amorphous SiO2 with a surface OH density of 4.1 nm⁻², band of the symmetric Si-Cl stretch of Cl bonded to Si (mixed with the motion of the slab's own bonds; skeletal bend at Si bonded to three Cl and O; one mode per cell) at the reacting site before the step O-H* + O-SiCl3* → (O)2SiCl2* + HCl (earlier: SiCl4 binds at O-H and loses Cl as HCl), 1.5 nm² per periodic cell | rev-vdW-DF2 (remark: not checked against measurements; one small patch, and a learned potential made the glass; less sure, as it couples to atoms that were held) | per-cell infrared absorption intensity for light polarized normal to the surface: 14 km/mol